hybrid DFT (HSE06) run on Ta3AsP2 in P-6m2, (11-20) surface, 6.6 Å film finished: ionization potential = 4.5 eV
SOGGA11 run on Sn2Al2Au4SrBa in Imma, No. 74 finished: ΔE_mix vs. P4/nmm BaAu2AlSn and P4/nmm SrAu2AlSn = -0.314 meV atom⁻¹
DFT (PBEsol) run on Al3Ga5As7Sb in Pm, No. 6, neutral vacancy on the As sublattice (site 4 of 7), calculated in a cell of 32 atoms (remark: doubtful) finished: M_tot per cell = 0.169 μ_B, largest local spin magnetic moment μ_spin = 0.016 μ_B
SevenNet-0+D3(BJ) (machine-learned potential) run on H2HgNCl in Pmma, No. 51, free-standing 2D crystal, 2 ML finished: energy of cleavage = 1.2 J/m²
PET-OMAD-S (machine-learned potential) run on Sn2Pd4YMg in R-3m, No. 166 finished: V/N = 18 Å³/atom
DFT (PBEsol) run on BiPd8Pt2 in C2/m, No. 12 finished: Debye temperature ΘD from the average sound velocity = 248.9 K
PET-OMat-S (machine-learned potential) run on Ni3Co4 in Immm, No. 71 (remark: without LO-TO splitting) finished: top zone-centre optical mode = 266 cm-1
HSEsol run on TiZrSe4 in P2/m, No. 10 finished: density of states N(E) averaged over approximately EF ± 0.4 eV = 0.061 states/eV per atom
hybrid DFT (HSE06) run on ZnHg2STe2 in Cm, No. 8, substitutional Se impurity at the Te site (site 2 of 4), substituted fraction x = 1/12 (remark: doubtful: it includes the strain energy of another functional's geometry) finished: substitution energy = -0.3 eV
hybrid DFT (HSE06) run on Al2Zn2MgBa in P-3m1, No. 164, neutral Zn interstitial, calculated in a cell of 24 atoms finished: density of states N(E) averaged over approximately EF ± 0.4 eV = 0.386 states/eV per atom
r2SCAN+D3(BJ)-ATM run on ScLa3Sr3Se8 in R-3m, No. 166, neutral vacancy on the La sublattice, 30-atom host supercell, chemical potentials taken from the elemental phases finished: E_f = 2.9 eV
hybrid DFT (HSE06) run on GaPtBa2(11-20) surface in R3m, No. 160, 9.0 Å slab finished: density of states N(E) averaged over approximately EF ± 0.2 eV = 0.632 states/eV per atom
r2SCAN+rVV10 run on CrMo8W2(100) surface in C2/m, No. 12, 7.6 Å slab finished: work function = 4.3 eV
DFT (r2SCAN) run on MgBaAsF in P4/nmm, No. 129 finished: calculated VBM–CBM gap = 2.0 eV
DFT (r2SCAN) run on AlB2-type yttrium diboride, substitutional Pb impurity at the Y site, substituted fraction x = 1/8 finished: substitution energy = 4.1 eV
DFT (PBEsol) run on Bi5GaBa2 in I4mm, No. 107, substitutional Sb impurity at the Bi site (12-fold site), substituted fraction x = 1/20 finished: unit-cell edge length a = 6.947 Å, c-axis length = 10.73 Å, doped-site bond distance d_avg, averaged over the 12 nearest neighbours = 3.730 Å, ΔV/V (per-atom volumes) = 1.252 %